First-principles data

Formula & Space group & Case & Theory & Remark & Isotropic ¹⁷⁷Hf hyperfine coupling a [MHz] & Axial ¹⁷⁷Hf hyperfine coupling b (A∥ = a + 2b) [MHz] \\
\hline
o-hafnia & Pca2$_1$, no. 29 & Ta$_{\mathrm{Hf}}$, charge 0, spin 1/2, about C1 symmetry, nucleus: Hf with 7 O at 2.04 to 2.26 Å, 3.38 Å from the atom with the most spin & DD-PBE0 on HSE06 geometries & hardly checked against measurements for such a metal; the electron may be partly the host's own; the isotropic part lacks core polarization & 12.7 & -0.40 \\